First-principles data

| compound | space group | method | remark | mixing energy relative to Ti<sub>3</sub>Pt<sub>2</sub>Ni and Zr<sub>3</sub>Pt<sub>2</sub>Ni in the P21/m structure [meV per atom] |
|---|---|---|---|---|
| ordered Zr<sub>2.5</sub>Ti<sub>0.5</sub>Pt<sub>2</sub>Ni | Pm, monoclinic | GGA-PBEsol | doubtful: the cell and its end members may not have kept one structure | 8.927 |
| ZrTi5Pt4Ni2 | Pm | HSE | doubtful: it includes the strain energy of another functional's geometry | 8.968 |